Simulation summary

At the r²SCAN+rVV10 level, C₆H₉AsO₆ (R3c) shows a bulk modulus of 12 GPa.

According to r²SCAN+rVV10, CaWO4·2H2O (C2/c) has a hole density of states mass of 13 m_e, an effective density of valence states at 300 K of 1.2e+21 per cm³ and a distance to the next valence band of 0.00 eV.

At the r²SCAN+rVV10 level, K3Bi2NpTe6 (C2/m) shows a distance to the next valence band of its spin of 0.08 eV.

According to DFT (r2SCAN), Tl3SrZn2F9 (P-3m1) has a mean Bader basin volume (Tl) of 27.2 Å³, a mean Bader basin volume (Sr) of 16.2 Å³, a mean Bader basin volume (Zn) of 8.5 Å³ and a mean Bader basin volume (F) of 14.0 Å³.